Simulation summary

When orthorhombic tungsten phosphide (biaxially strained by -1% in the (010) plane) is calculated with r²SCAN (remark: without LO-TO splitting), the highest zone-center phonon frequency is 438 cm-1.
When GaBr2I (#194) is calculated with GGA-PBEsol (remark: without LO-TO splitting), the highest zone-center phonon frequency is 201 cm-1.
When TiNbCr4 (F-43m) is calculated with MS1, the formation energy is 0.08 eV/atom.
When SnZn4S3Se2 (#44) is calculated with LDA (remark: doubtful: it includes the strain energy of another functional's geometry), the formation energy is -0.51 eV/atom.